compound	case	functional	remark	migration energy of the Ti–vacancy pair on Cu sites along [-101] [eV]	migration energy of the Ti–vacancy pair on Cu sites along [1-21] [eV]
diffusion of Ti along the Cu(111)–TaN(0001) coincidence boundary, with Ta-terminated WC-type TaN	commensurate 4:3 interface supercell, rotated 30°, TaN strained -0.6%/-0.6%	RPBE	the same calculation in r2SCAN missed its lab check; an idealized interface	0.60	0.60